Calculated properties

According to r²SCAN with HSE06 band edges, interstitial nitrogen in monoclinic La$_2$GaN$_3$ (C2/c) (remark: further charges may be stable) has a number of singly occupied orbitals in the +3 charge state of 0.00, a number of singly occupied orbitals in the +1 charge state of 2, a number of singly occupied orbitals in the -1 charge state of 0.00 and a number of singly occupied orbitals in the -3 charge state of 0.00.
At the r²SCAN+rVV10 with HSE06 band edges level, interstitial Sb in CuAu-ordered Ga2SbAs (P-4m2) shows a number of singly occupied orbitals in the +1 charge state of 0.00, a number of singly occupied orbitals in the 0 charge state of 1 and a number of singly occupied orbitals in the -1 charge state of 0.00.
At the r²SCAN with HSE06 band edges level, a lanthanum-on-calcium substitution in walstromite (BaCa$_2$Si$_3$O$_9$) (Wyckoff position 2i (0.27, 0.22, 0.49)) (remark: further charges may be stable) shows a number of singly occupied orbitals in the +1 charge state of 0.00 and a number of singly occupied orbitals in the 0 charge state of 1.
At the r²SCAN with HSE06 band edges level, an iron vacancy defect in monoclinic FeSbSe (P2$_1$/c) shows a number of singly occupied orbitals in the +1 charge state of 1.
According to r²SCAN with HSE06 band edges, a nitrogen-on-oxygen substitution in tetragonal CsNa$_8$B$_{21}$O$_{36}$ (I-4) (at (x, y, z) = (0.07, 0.2, 0.53), Wyckoff 8g) has a number of singly occupied orbitals in the +1 charge state of 0.00, a number of singly occupied orbitals in the 0 charge state of 1 and a number of singly occupied orbitals in the -1 charge state of 0.00.
At the r²SCAN+rVV10 with HSE06 band edges level, a magnesium-on-lanthanum substitution in hexagonal La$_3$CuGeSe$_7$ (P6$_3$) (remark: further charges may be stable) shows a number of singly occupied orbitals in the 0 charge state of 1 and a number of singly occupied orbitals in the -1 charge state of 0.00.
According to r²SCAN with HSE06 band edges, a tungsten-on-antimony substitution in trigonal barium antimonate (P-31m) has a number of singly occupied orbitals in the +1 charge state of 0.00 and a number of singly occupied orbitals in the 0 charge state of 1.
At the r²SCAN with HSE06 band edges level, a germanium-on-phosphorus substitution in triclinic RuSi$_4$P$_4$ (P1) (site at 0.34 0.23 0.76, multiplicity 1, Wyckoff letter a) shows a number of singly occupied orbitals in the 0 charge state of 1 and a number of singly occupied orbitals in the -1 charge state of 0.00.
According to r²SCAN with HSE06 band edges, N on S's site in Ag2MgSiS4 (I-4) (remark: further charges may be stable) has a number of singly occupied orbitals in the 0 charge state of 1 and a number of singly occupied orbitals in the -1 charge state of 0.00.
At the r²SCAN with HSE06 band edges level, a sulfur-on-boron antisite defect in rhombohedral sodium metathioborate (R-3c) shows a number of singly occupied orbitals in the +1 charge state of 0.00, a number of singly occupied orbitals in the 0 charge state of 1 and a number of singly occupied orbitals in the -1 charge state of 0.00.
According to r²SCAN with HSE06 band edges, an oxygen vacancy defect in monoclinic Ca$_5$ZnO$_6$ (C2/m) (crystallographic position 8j, x/a = 0.24, y/b = 0.34, z/c = 0.75) (remark: further charges may be stable) has a number of singly occupied orbitals in the +2 charge state of 0.00, a number of singly occupied orbitals in the +1 charge state of 1 and a number of singly occupied orbitals in the 0 charge state of 0.00.
At the r²SCAN+rVV10 with HSE06 band edges level, a chlorine vacancy defect in monoclinic CdC$_4$N$_2$H$_4$Cl$_2$ (C2/m) (remark: further charges may be stable) shows a number of singly occupied orbitals in the +1 charge state of 0.00 and a number of singly occupied orbitals in the 0 charge state of 1.
At the r²SCAN+rVV10 with HSE06 band edges level, a nitrogen vacancy defect in triclinic C$_{11}$H$_{10}$Cu$_2$I$_2$N$_2$S (P-1) (Wyckoff position 2i (0.13, 0.42, 0.38)) (remark: further charges may be stable) shows a number of singly occupied orbitals in the 0 charge state of 1 and a number of singly occupied orbitals in the -1 charge state of 0.00.
According to r²SCAN with HSE06 band edges, interstitial sulfur in trigonal zinc sulphide (P3m1) has a number of singly occupied orbitals in the +2 charge state of 0.00, a number of singly occupied orbitals in the +1 charge state of 1, a number of singly occupied orbitals in the 0 charge state of 0.00 and a number of singly occupied orbitals in the -2 charge state of 0.00.
At the r²SCAN+rVV10 with HSE06 band edges level, a ruthenium-on-molybdenum substitution in 2H-molybdenum disulphide (P6$_3$/mmc) shows a number of singly occupied orbitals in the +2 charge state of 0.00, a number of singly occupied orbitals in the +1 charge state of 1, a number of singly occupied orbitals in the 0 charge state of 0.00 and a number of singly occupied orbitals in the -1 charge state of 1.
At the r²SCAN+rVV10 with HSE06 band edges level, Cu vacancy in CuHgSeBr (Pmma) (remark: further charges may be stable) shows a number of singly occupied orbitals in the 0 charge state of 1 and a number of singly occupied orbitals in the -1 charge state of 0.00.
According to r²SCAN+rVV10 with HSE06 band edges, an iron-on-magnesium substitution in trigonal magnesium antimonide (P-3m1) (2d position, fractional coordinates 1/3, 2/3, 0.37) (remark: further charges may be stable) has a number of singly occupied orbitals in the +1 charge state of 5, a number of singly occupied orbitals in the 0 charge state of 4 and a number of singly occupied orbitals in the -1 charge state of 3.
According to r²SCAN with HSE06 band edges, an oxygen-on-fluorine substitution in tetragonal SrAgSF (P4/nmm) (remark: further charges may be stable; The perfect crystal gains by a distortion that a defect or a carrier set off in another calculation, so it is probably unstable at 0 K, and these numbers are for the undistorted form) has a number of singly occupied orbitals in the 0 charge state of 1 and a number of singly occupied orbitals in the -1 charge state of 0.00.
At the r²SCAN with HSE06 band edges level, a platinum-on-lanthanum antisite defect in double perovskite La$_2$MgPtO$_6$ shows a number of singly occupied orbitals in the +1 charge state of 0.00, a number of singly occupied orbitals in the 0 charge state of 1, a number of singly occupied orbitals in the -1 charge state of 0.00, a number of singly occupied orbitals in the -2 charge state of 1 and a number of singly occupied orbitals in the -3 charge state of 0.00.
According to r²SCAN with HSE06 band edges, a silver-on-bismuth antisite defect in tetragonal AgBiCr$_2$O$_8$ (I-4) (remark: further charges may be stable; By its imaginary polar vibration the perfect crystal would distort at 0 K, and these numbers are for the undistorted form) has a number of singly occupied orbitals in the 0 charge state of 0.00, a number of singly occupied orbitals in the -1 charge state of 1 and a number of singly occupied orbitals in the -2 charge state of 0.00.
At the r²SCAN+rVV10 with HSE06 band edges level, a selenium-on-zinc antisite defect in rhombohedral ordered Mg$_{0.8}$Zn$_{0.2}$Se (R3m) shows a number of singly occupied orbitals in the +2 charge state of 0.00, a number of singly occupied orbitals in the +1 charge state of 1, a number of singly occupied orbitals in the 0 charge state of 0.00, a number of singly occupied orbitals in the -1 charge state of 1 and a number of singly occupied orbitals in the -2 charge state of 0.00.
At the r²SCAN with HSE06 band edges level, Li on Zn's site in CaZnO2 (Pna21) shows a number of singly occupied orbitals in the +1 charge state of 0.00, a number of singly occupied orbitals in the 0 charge state of 1 and a number of singly occupied orbitals in the -1 charge state of 0.00.
At the r²SCAN with HSE06 band edges level, a nickel-on-hafnium substitution in tetragonal ordered Hf$_{0.75}$Ti$_{0.25}$O$_2$ (I-42m) (crystallographic site 4d, (x, y, z) = (0, 0.5, 0.25)) shows a number of singly occupied orbitals in the -4 charge state of 0.00.
According to r²SCAN with HSE06 band edges, interstitial aluminum in orthorhombic strontium thioaluminate (Fddd) has a number of singly occupied orbitals in the +3 charge state of 0.00, a number of singly occupied orbitals in the +2 charge state of 1, a number of singly occupied orbitals in the +1 charge state of 0.00 and a number of singly occupied orbitals in the -1 charge state of 0.00.